{"formula": "RbMn₃O₆", "sg": "C2/m, #12", "xc": "r2SCAN+U", "minimum manganese–oxygen bond distance d_min [Å]": 1.88, "minimum rubidium–oxygen bond distance d_min [Å]": 2.88}
{"formula": "Rb₄NiSbCl₁₂", "sg": "Cmmm, #65", "xc": "r2SCAN+U+rVV10", "minimum nickel–chlorine bond distance d_min [Å]": 2.25, "minimum antimony–chlorine bond distance d_min [Å]": 2.39, "minimum rubidium–chlorine bond distance d_min [Å]": 3.28}
{"formula": "Cs₆Au₃HBr₂", "sg": "C2/m, #12", "xc": "r2SCAN+rVV10", "minimum cesium–hydrogen bond distance d_min [Å]": 3.30, "minimum cesium–gold bond distance d_min [Å]": 3.52, "minimum cesium–bromine bond distance d_min [Å]": 3.56}
{"formula": "Ba₆Ag₂Zn", "sg": "Immm, #71", "xc": "r2SCAN", "shortest Ag–Ag distance [Å]": 2.81, "minimum barium–silver bond distance d_min [Å]": 3.37, "minimum barium–zinc bond distance d_min [Å]": 3.59}
{"formula": "Nb₁₄PdPt", "sg": "Cmmm, #65", "xc": "r2SCAN", "shortest Nb–Nb distance [Å]": 2.77, "minimum niobium–palladium bond distance d_min [Å]": 2.79, "minimum niobium–platinum bond distance d_min [Å]": 2.79}
{"formula": "Ca₃RuGa₃Ge₂", "sg": "P6̄2m, #189", "xc": "r2SCAN", "minimum ruthenium–gallium bond distance d_min [Å]": 2.69, "minimum gallium–germanium bond distance d_min [Å]": 2.73, "minimum calcium–ruthenium bond distance d_min [Å]": 2.88}
{"formula": "YHfAg₆", "sg": "Pmm2, #25", "xc": "r2SCAN", "shortest Ag–Ag distance [Å]": 2.84, "minimum hafnium–silver bond distance d_min [Å]": 2.90, "minimum yttrium–silver bond distance d_min [Å]": 2.99}
{"formula": "K2SnF6·H2O", "sg": "Fddd", "xc": "r2SCAN", "minimum oxygen–hydrogen bond distance d_min [Å]": 0.96, "minimum tin–fluorine bond distance d_min [Å]": 1.97, "minimum potassium–fluorine bond distance d_min [Å]": 2.61}